DFT results

HSE06 ΔSCF on r2SCAN geometries gives an In atom (neighbours O at 2.04, 2.17, 2.20 and 2.42 Å; H at 1.79 Å; nearest metal Zn at 3.03 Å; 1.79 Å from the defect) at interstitial H (charge -1; as H on metal; nearest metals In at 1.8 Å, In at 2.8 Å, Ga at 3.0 Å, Zn at 3.2 Å and In at 3.3 Å) in amorphous InGaZnO4 of low density (5.24 g/cm³) (remark: not checked against measurements; a learned potential made the glass; usually not the lowest form at this charge; includes a lasting rearrangement of the glass; without the cell's charged background, about 0.2 eV higher per unit of positive charge) an indium 3d core-level binding energy minus its mean value in the film without defects of -0.39 eV.